Task: estimate the r2SCAN meta-GGA result for GaAs (F-43m) with F on 6.25% of the As sites (1.4×10²¹ cm⁻³) (ordered uncharged dopants of point symmetry mm2, r2SCAN-optimized lattice of the undoped material, spin-orbit effects ignored) (remark: not checked against measurements; the host is distorted throughout the cell; other states lie between the host-like edges).
Answer: calculated shift in bandgap energy from the undoped to the doped crystal (host-like band edges) 0.398 eV

Q: What does r2SCAN meta-GGA give for B-doped GaP (F-43m, 7.7×10²⁰ cm⁻³, 3.12% of Ga sites substituted) (periodic neutral impurities, r2SCAN lattice of the undoped host, spin-orbit coupling neglected) (remark: the same calculation in HSE06 missed its lab check)?
A: The calculated shift in bandgap energy from the undoped to the doped crystal (host-like band edges) is -0.040 eV.

Q: What does LAK on r²SCAN geometries give for Y-doped InGaZnO4 (R3m, 11.1% of In sites substituted, 1.4×10²¹ cm⁻³) (Ga and Zn on separate crystal planes, periodically arranged neutral dopants, cell fixed to the undoped r2SCAN one, spin-orbit interaction omitted) (remark: the same calculation in HSE06 missed its lab check)?
A: The calculated shift in bandgap energy from the undoped to the doped crystal (host-like band edges) is 0.147 eV.

Q: What does HSE06 on r²SCAN geometries give for Zn2SnO4 (P4122) with Mo on 6.25% of the Zn sites (1.5×10²¹ cm⁻³) (periodic array of neutral dopants, site beside 6 O, at the undoped r2SCAN lattice, no spin-orbit coupling) (remark: this method missed its lab check)?
A: The calculated shift in bandgap energy from the undoped to the doped crystal (host-like band edges) is -0.061 eV.

Task: estimate the HSE06 on r²SCAN geometries result for InSb (F-43m) with Ga on 3.12% of the In sites (4.5×10²⁰ cm⁻³) (periodic array of neutral dopants, at the undoped r2SCAN+rVV10 lattice, no spin-orbit coupling) (remark: this method missed its lab check).
Answer: calculated shift in bandgap energy from the undoped to the doped crystal (host-like band edges) -0.040 eV

Task: estimate the LAK on r²SCAN geometries result for chlorine-doped α-Ga2O3 (R-3c), 4.17% O-site substitution, 2.6×10²¹ cm⁻³ (periodic neutral impurities, r2SCAN lattice of the undoped host, spin-orbit coupling neglected) (remark: the same calculation in HSE06 missed its lab check).
Answer: calculated shift in bandgap energy from the undoped to the doped crystal (host-like band edges) 0.069 eV

Task: estimate the r2SCAN meta-GGA result for Ge-doped AlAs (F-43m, 6.8×10²⁰ cm⁻³, 3.12% of As sites substituted) (periodic neutral impurities, r2SCAN lattice of the undoped host, spin-orbit coupling neglected) (remark: the same calculation in HSE06 missed its lab check).
Answer: calculated shift in bandgap energy from the undoped to the doped crystal (host-like band edges) -0.144 eV

Task: estimate the TASK on r²SCAN geometries result for MgZnO2 (Pmc21) with Si on 3.12% of the Zn sites (6.6×10²⁰ cm⁻³) (ordered alloy, periodic array of neutral dopants, at the undoped r2SCAN lattice, no spin-orbit coupling) (remark: the same calculation in HSE06 missed its lab check).
Answer: calculated shift in bandgap energy from the undoped to the doped crystal (host-like band edges) -0.165 eV